Compound & System & Functional & Remark & Segregation energy at the most stable site, relative to a substitutional site in bulk RuAl (negative = favorable segregation) [eV] \\
\hline
Co substituting for Al at the Σ5 (210)[001] symmetric tilt grain boundary in CsCl-type RuAl & one solute atom per 1.19 nm² & RPBE & not checked against measurements & -0.25 \\